Simulation summary

When Be₃CoO₄ (Amm2) is calculated with HSEsol (remark: not the ground state), the largest atomic spin magnetic moment is 2.450 μ_B. When CoNi₁₁O₁₆ (P4̄m2) is calculated with r2SCAN, the largest atomic spin magnetic moment is 2.870 μ_B. When V2AsPO8 (I-4) (on the lattice of Al2AsPO8) is calculated with PBEsol, the largest atomic spin magnetic moment is 1.729 μ_B. We ran LDA+U on MnSnO4 (Cmmm) and found that its largest atomic spin magnetic moment is 2.949 μ_B. We ran PBE on Ti2Fe12Ni9Si6 (Fm-3m) and found that its largest atomic spin magnetic moment is 2.040 μ_B. We ran PBE+U on PdCo₂F₆ (Cmce) and found that its largest atomic spin magnetic moment is 2.780 μ_B. When nickel metavanadate (P1̄) is calculated with BLYP, the largest atomic spin magnetic moment is 1.403 μ_B. When La₂FeAlO₆ (C2/m) is calculated with PBEsol, the largest atomic spin magnetic moment is 3.957 μ_B. When Gd₂Re₃Os (P6₃/mmc) is calculated with PBE+U, the largest atomic spin magnetic moment is 6.910 μ_B. As measured, MgFe2O4 (Fd-3m) has an ordered moment of 3.89 μB (spinel, for Fe, Fe3+ on tetrahedral A site, 14 mol% Mg on A sites, neutron diffraction). We ran HSE06 on magnesioferrite (magnesium ferrite) (remark: not the ground state) and found that its largest atomic spin magnetic moment is 4.056 μ_B. When Cs2MoNaF6 (Fm-3m) (+2.4% biaxial strain in the (111) plane) is calculated with PBE, the largest atomic spin magnetic moment is 1.714 μ_B, the ΔE vs. the undeformed cell is 4.015 meV atom⁻¹ and the average in-plane stress (tensile positive) is 1.405 GPa. When Gd2Ir3Si5 (Ibam) is calculated with PBE+U, the largest atomic spin magnetic moment is 6.900 μ_B. We ran PBE+U on Gd₄Rh₉Si₅ (R3̄m) and found that its largest atomic spin magnetic moment is 6.930 μ_B. We ran PBE on Cs₃CoBr₅ (I4/mcm) ((001) in-plane biaxial strain of +2%) and found that its largest atomic spin magnetic moment is 2.373 μ_B, its ΔE vs. the undeformed cell is 1.215 meV atom⁻¹ and its average in-plane stress (tensile positive) is 0.229 GPa. We ran PBE+U on Na₂Mn₂F₇ (Imm2) and found that its largest atomic spin magnetic moment is 4.560 μ_B. We ran HSE06 on a sheet of NiI2 and found that its largest atomic spin magnetic moment is 1.504 μ_B. We ran PBEsol on Bi₂RuAlO₆ (C2/m) (remark: doubtful) and found that its largest atomic spin magnetic moment is 0.544 μ_B. When La₄PdNiO₈ (C2/m) is calculated with HSE06 (remark: not the ground state), the largest atomic spin magnetic moment is 1.663 μ_B. When Li₃MnO₃ (P4₂/mnm) is calculated with r2SCAN, the largest atomic spin magnetic moment is 3.650 μ_B. When BiCr₃F₁₂ (Im3̄m) is calculated with PBE+U, the largest atomic spin magnetic moment is 2.910 μ_B. We ran r2SCAN on RbLiMnF₆ (Imma) and found that its largest atomic spin magnetic moment is 2.930 μ_B. When a nanosheet of vanadium(III) oxybromide (+4% equibiaxial in-plane strain) is calculated with r2SCAN, the largest atomic spin magnetic moment is 1.573 μ_B, the ΔE vs. the undeformed cell is 31.99 meV atom⁻¹ and the average in-plane stress σ2D (+ tensile, − compressive) is 5.632 N/m. We ran PBE on Ca₂CoReO₆ (I4/m) and found that its largest atomic spin magnetic moment is 2.308 μ_B. We ran SCAN on Bi₂FeAlO₆ (R3) (under +6.75% shear between [11̄00] and [0001]) and found that its largest atomic spin magnetic moment is 4.100 μ_B.